Calculated properties

Q: What does PBE give for HfNF in #2 ((001) biaxial strain, ε = -1%)?
A: The longest distance from F to its first shell of neighbours is 2.499 Å and the strain normal to the (001) plane is 0.645 %.

Task: estimate the rev-vdW-DF2 result for germanium(II) fluoride in #62 (+1.5% uniaxial deformation along [010]).
Answer: longest distance from F to its first shell of neighbours 1.998 Å and mean transverse strain -0.396 %

Task: estimate the PBE+D3(BJ) result for chromous fluoride in #14 ((100) biaxial strain, ε = -1.2%).
Answer: longest distance from F to its first shell of neighbours 1.984 Å and strain normal to the (100) plane 1.811 %

Q: What does r2SCAN give for SbFeO2F2 in #15 ((100) biaxial strain, ε = +1%)?
A: The longest distance from F to its first shell of neighbours is 1.996 Å and the strain normal to the (100) plane is -0.293 %.

Task: estimate the PBEsol result for Ag2FBr in #38 (pressurized to 4 GPa).
Answer: longest distance from F to its first shell of neighbours 3.069 Å and change in volume -9.679 %

Q: What does PBE+D3(BJ) give for Ag5F3I2 in #71?
A: The longest distance from F to its first shell of neighbours is 2.705 Å.

Q: What does PBE+D3(BJ) give for HfF2I2 in Cmmm?
A: The longest distance from F to its first shell of neighbours is 2.071 Å.

Q: What does PBEsol give for Cd3F2Br2Cl2 in #69?
A: The longest distance from F to its first shell of neighbours is 2.116 Å.